When a surface Ga atom (bonded to 3 N, and to Cl of the adsorbate; 0.2 Å below the adsorbate-free surface's top heavy atom) beside intact adsorbed Cl2 on bare GaN(10-10) (coverage 1.01 per nm²) is calculated with r2SCAN+rVV10 (remark: at best metastable, as a reacted form is lower), the shortest bond length Ga-N is 1.87 Å, the longest bond length Ga-N is 1.89 Å and the bond length Ga-Cl (to the adsorbate) is 2.34 Å.